DFT results

According to GGA-PBEsol, anatase TiO₂:B,H (1 B replacing Ti, 1 interstitial H, 8-formula-unit cell) (stress-free P1 structure, lowest-energy arrangement identified, parent anatase axes, a ≤ b) (remark: the same calculation in PBEsol on the r2SCAN+rVV10 structure missed its lab check) has a high-frequency dielectric constant along a of 6.00, a high-frequency dielectric constant along b of 6.29 and an optical-frequency dielectric constant for E ∥ c of 5.53.
At the DFT-LDA level, an anatase cell of 16 TiO₂ units with 1 of its titanium atoms replaced by silicon (space group P4̄m2, zero stress, ideal anatase axes with a ≤ b) (remark: the same calculation in PBEsol on the r2SCAN+rVV10 structure missed its lab check) shows a high-frequency dielectric constant along a of 6.66, a high-frequency dielectric constant along b of 6.66 and an optical-frequency dielectric constant for E ∥ c of 6.14.
According to DFT-LDA, rutile-type TiO₂ with 4 Ge substituted for Ti per 8 formula units (one SQS supercell relaxed to zero stress, Cm symmetry, parent rutile axes, a ≤ b) (remark: the same calculation in PBEsol on the r2SCAN+rVV10 structure missed its lab check) has a high-frequency dielectric constant along a of 5.64, a high-frequency dielectric constant along b of 5.64 and an optical-frequency dielectric constant for E ∥ c of 6.58.
At the DFT-LDA level, RP Sr₂HfO₄ ((001)-oriented film under +2% biaxial strain, space group P42/ncm, axes of the ideal Ruddlesden-Popper cell with a ≤ b) (remark: the same calculation in PBEsol on the r2SCAN+rVV10 structure missed its lab check) shows a high-frequency dielectric constant along a of 4.10, a high-frequency dielectric constant along b of 4.10 and an optical-frequency dielectric constant for E ∥ c of 4.05.
At the GGA-PBEsol level, anatase-phase TiO₂ with 2 Ti replaced by La and 2 O replaced by Cl in a cell of 8 formula units (most stable of the configurations tested, unstressed P1̄ structure, axes as in ideal anatase with a ≤ b) (remark: the same calculation in PBEsol on the r2SCAN+rVV10 structure missed its lab check; the anatase cell is probably only metastable; the anatase cell is partly reconstructed) shows a high-frequency dielectric constant along a of 4.96, a high-frequency dielectric constant along b of 5.02 and an optical-frequency dielectric constant for E ∥ c of 5.08.
At the GGA-PBEsol level, rutile TiO2 with 1 Hf for Ti in 8 formula units ((001) film at -2% biaxial strain, space group C2/m, the ideal rutile cell's axes a ≤ b) (remark: the same calculation in PBEsol on the r2SCAN+rVV10 structure missed its lab check) shows a high-frequency dielectric constant along a of 6.94, a high-frequency dielectric constant along b of 6.94 and an optical-frequency dielectric constant for E ∥ c of 8.05.
According to PBEsol on r2SCAN+rVV10 geometries, perovskite-type BaTiO₃ in which hafnium replaces 5 of the titanium atoms in 8 formula units (one quasi-random cell, stress-free, space group Amm2, pseudocubic axes a ≤ b ≤ c) (remark: this method missed its lab check) has a high-frequency dielectric constant along a of 5.19, a high-frequency dielectric constant along b of 5.05 and an optical-frequency dielectric constant for E ∥ c of 5.05.
According to PBEsol on r2SCAN+rVV10 geometries, perovskite CaTiO3 with 7 Sn for Ti in 8 formula units (one quasi-random cell, stress-free, space group P-1, pseudocubic axes a ≤ b ≤ c) (remark: this method missed its lab check) has a high-frequency dielectric constant along a of 4.47, a high-frequency dielectric constant along b of 4.52 and an optical-frequency dielectric constant for E ∥ c of 4.51.
According to GGA-PBEsol, a rutile cell of 16 TiO₂ formula units with 2 Ti replaced with Bi and 1 O atom removed (most stable configuration found, cell and ions fully relaxed, Cm symmetry, ideal rutile axes (a ≤ b)) (remark: the same calculation in PBEsol on the r2SCAN+rVV10 structure missed its lab check; the rutile cell can't hold a distortion that may lower it) has a high-frequency dielectric constant along a of 7.12, a high-frequency dielectric constant along b of 7.12 and an optical-frequency dielectric constant for E ∥ c of 8.21.
According to DFT-LDA, perovskite SrTiO3 with 4 La for Sr and 4 Sc for Ti in 8 formula units (one quasi-random cell, stress-free, space group P1, pseudocubic axes a ≤ b ≤ c) (remark: the same calculation in PBEsol on the r2SCAN+rVV10 structure missed its lab check) has a high-frequency dielectric constant along a of 5.43, a high-frequency dielectric constant along b of 5.44 and an optical-frequency dielectric constant for E ∥ c of 5.51.
According to PBEsol on r2SCAN+rVV10 geometries, rutile TiO2 with 1 Ca for Ti and 2 F for O in 8 formula units (lowest arrangement found, stress-free, space group P1, the ideal rutile cell's axes a ≤ b) (remark: this method missed its lab check) has a high-frequency dielectric constant along a of 5.98, a high-frequency dielectric constant along b of 5.85 and an optical-frequency dielectric constant for E ∥ c of 6.77.
At the DFT-LDA level, rutile TiO₂–SiO₂ with (001) superlattice ordering (sublayers of 5 and 1 cation planes, stress-free C2/m structure, axes as in undistorted rutile, ordered a ≤ b) (remark: the same calculation in PBEsol on the r2SCAN+rVV10 structure missed its lab check) shows a high-frequency dielectric constant along a of 6.63, a high-frequency dielectric constant along b of 6.63 and an optical-frequency dielectric constant for E ∥ c of 7.89.
According to GGA-PBEsol, anatase TiO2 with 2 Te for Ti in 8 formula units (one quasi-random cell, stress-free, space group P-1, the ideal anatase cell's axes a ≤ b) (remark: the same calculation in PBEsol on the r2SCAN+rVV10 structure missed its lab check) has a high-frequency dielectric constant along a of 5.48, a high-frequency dielectric constant along b of 6.13 and an optical-frequency dielectric constant for E ∥ c of 6.21.
According to PBEsol on r2SCAN+rVV10 geometries, CaO (rock salt) (stress-free, space group Fm-3m, pseudocubic axes a ≤ b ≤ c) (remark: this method missed its lab check) has a high-frequency dielectric constant along a of 3.85, a high-frequency dielectric constant along b of 3.85 and an optical-frequency dielectric constant for E ∥ c of 3.85.
At the DFT-LDA level, anatase-phase TiO₂ with 1 Ti replaced by Ca and 2 O replaced by F in a cell of 16 formula units (most stable of the configurations tested, unstressed P4̄m2 structure, axes as in ideal anatase with a ≤ b) (remark: the same calculation in PBEsol on the r2SCAN+rVV10 structure missed its lab check) shows a high-frequency dielectric constant along a of 6.21, a high-frequency dielectric constant along b of 6.21 and an optical-frequency dielectric constant for E ∥ c of 5.85.
At the PBEsol on r2SCAN+rVV10 geometries level, a (001)-oriented rock-salt MgO/CaO superlattice (P4/mmm phase, stress-free 1/1 cation-layer sequence, a ≤ b along the pseudocubic axes) (remark: this method missed its lab check) shows a high-frequency dielectric constant along a of 3.71, a high-frequency dielectric constant along b of 3.71 and an optical-frequency dielectric constant for E ∥ c of 3.68.
At the PBEsol on r2SCAN+rVV10 geometries level, layered perovskite Sr₄Ti₃O₁₀ (Ruddlesden-Popper type) with Ca occupying 4 of the Sr sites in every 2 formula units (lowest arrangement found, stress-free, space group Aea2, the ideal Ruddlesden-Popper cell's axes a ≤ b) (remark: this method missed its lab check; the Ruddlesden-Popper cell can't hold tilts that may lower it) shows a high-frequency dielectric constant along a of 5.70, a high-frequency dielectric constant along b of 5.70 and an optical-frequency dielectric constant for E ∥ c of 5.53.
At the GGA-PBEsol level, SrZrO₃ perovskite (Pnma phase, no external stress, a ≤ b ≤ c in pseudocubic notation) (remark: the same calculation in PBEsol on the r2SCAN+rVV10 structure missed its lab check) shows a high-frequency dielectric constant along a of 4.65, a high-frequency dielectric constant along b of 4.68 and an optical-frequency dielectric constant for E ∥ c of 4.68.
At the DFT-LDA level, perovskite SmAlO3 (stress-free, space group Pnma, pseudocubic axes a ≤ b ≤ c) (remark: the same calculation in PBEsol on the r2SCAN+rVV10 structure missed its lab check) shows a high-frequency dielectric constant along a of 4.31, a high-frequency dielectric constant along b of 4.46 and an optical-frequency dielectric constant for E ∥ c of 4.46.
According to PBEsol on r2SCAN+rVV10 geometries, an anatase cell of 16 TiO₂ units with 1 Mg and 2 Ta occupying Ti positions (most stable of the configurations tested, unstressed P4̄m2 structure, axes as in ideal anatase with a ≤ b) (remark: this method missed its lab check) has a high-frequency dielectric constant along a of 6.39, a high-frequency dielectric constant along b of 6.39 and an optical-frequency dielectric constant for E ∥ c of 5.79.
According to PBEsol on r2SCAN+rVV10 geometries, rutile TiO2 ((100) film at +2% biaxial strain, space group Pnn2, the ideal rutile cell's axes) (remark: this method missed its lab check) has a high-frequency dielectric constant along a of 7.30, a high-frequency dielectric constant along b of 7.63 and an optical-frequency dielectric constant for E ∥ c of 8.66.
According to PBEsol on r2SCAN+rVV10 geometries, NaCl-type MgO with 4 Be substituted for Mg per 16 formula units (one quasi-random cell, (111) film clamped to the lattice of TiN, space group P1, pseudocubic axes a ≤ b ≤ c) (remark: this method missed its lab check; for one orientation of the dopants) has a high-frequency dielectric constant along a of 3.18, a high-frequency dielectric constant along b of 3.19 and an optical-frequency dielectric constant for E ∥ c of 3.18.
At the PBEsol on r2SCAN+rVV10 geometries level, (K, Ta) co-doped Ruddlesden-Popper Sr₂TiO₄ (2 K on Sr sites and 2 Ta on Ti sites per 4 formula units) (lowest arrangement found, stress-free, space group P4mm, the ideal Ruddlesden-Popper cell's axes a ≤ b) (remark: this method missed its lab check) shows a high-frequency dielectric constant along a of 4.68, a high-frequency dielectric constant along b of 4.68 and an optical-frequency dielectric constant for E ∥ c of 4.33.
According to GGA-PBEsol, perovskite-type SrHfO₃ in which barium replaces 2 of the strontium atoms in 8 formula units (1 SQS cell, unstressed, sp. gr. P21/m, apc ≤ bpc ≤ cpc) (remark: the same calculation in PBEsol on the r2SCAN+rVV10 structure missed its lab check) has a high-frequency dielectric constant along a of 4.50, a high-frequency dielectric constant along b of 4.51 and an optical-frequency dielectric constant for E ∥ c of 4.55.
At the PBEsol on r2SCAN+rVV10 geometries level, SrTiO₃ perovskite ((111) epitaxial film at a biaxial misfit strain of -1%, C2/c phase, pseudocubic axes chosen so that a ≤ b ≤ c) (remark: this method missed its lab check; its symmetry isn't settled) shows a high-frequency dielectric constant along a of 6.30, a high-frequency dielectric constant along b of 6.30 and an optical-frequency dielectric constant for E ∥ c of 6.30.
At the DFT-LDA level, rutile TiO2 ((110) film clamped to the lattice of WO2, space group Imma, the ideal rutile cell's axes a ≤ b) (remark: the same calculation in PBEsol on the r2SCAN+rVV10 structure missed its lab check) shows a high-frequency dielectric constant along a of 6.36, a high-frequency dielectric constant along b of 6.36 and an optical-frequency dielectric constant for E ∥ c of 8.15.
At the GGA-PBEsol level, SrTiO₃ (perovskite, 4 f.u. cell, 1 In in place of Ti, 1 F in place of O) (lowest-energy config. found, stress = 0, SG P1, pseudocubic a ≤ b ≤ c) (remark: the same calculation in PBEsol on the r2SCAN+rVV10 structure missed its lab check) shows a high-frequency dielectric constant along a of 5.31, a high-frequency dielectric constant along b of 5.12 and an optical-frequency dielectric constant for E ∥ c of 4.84.
At the DFT-LDA level, a perovskite SrHfO₃ supercell of 8 formula units with 2 Sr replaced by La and another 1 Sr removed (lowest-energy ordering sampled, stress-free Pm structure, pseudocubic axes labeled so that a ≤ b ≤ c) (remark: the same calculation in PBEsol on the r2SCAN+rVV10 structure missed its lab check) shows a high-frequency dielectric constant along a of 4.50, a high-frequency dielectric constant along b of 4.52 and an optical-frequency dielectric constant for E ∥ c of 4.54.
According to PBEsol on r2SCAN+rVV10 geometries, a (101) superlattice of rutile TiO2 and ZrO2 (2 and 1 cation planes in turn, stress-free, space group P21/c, the ideal rutile cell's axes) (remark: this method missed its lab check; the rutile cell can't hold a distortion that may lower it) has a high-frequency dielectric constant along a of 6.26, a high-frequency dielectric constant along b of 6.47 and an optical-frequency dielectric constant for E ∥ c of 7.28.
At the PBEsol on r2SCAN+rVV10 geometries level, (Ga, V) co-doped rutile TiO₂ with 1 Ga and 1 V on Ti sites in 8 formula units (lowest-energy configuration found, relaxed to zero stress, space group P1, parent rutile axes with a ≤ b) (remark: this method missed its lab check) shows a high-frequency dielectric constant along a of 6.62, a high-frequency dielectric constant along b of 6.73 and an optical-frequency dielectric constant for E ∥ c of 7.84.
According to PBEsol on r2SCAN+rVV10 geometries, rutile TiO2 with 1 Bi for Ti and 1 F for O in 8 formula units (lowest arrangement found, stress-free, space group Cm, the ideal rutile cell's axes a ≤ b) (remark: this method missed its lab check) has a high-frequency dielectric constant along a of 6.33, a high-frequency dielectric constant along b of 6.33 and an optical-frequency dielectric constant for E ∥ c of 7.54.
According to GGA-PBEsol, an anatase cell of 16 TiO₂ units with 1 Al and 1 Sb occupying Ti positions (energetically preferred among the configurations studied, free of stress, space group No. 25 (Pmm2), a ≤ b (ideal anatase host axes)) (remark: the same calculation in PBEsol on the r2SCAN+rVV10 structure missed its lab check) has a high-frequency dielectric constant along a of 6.36, a high-frequency dielectric constant along b of 6.33 and an optical-frequency dielectric constant for E ∥ c of 5.89.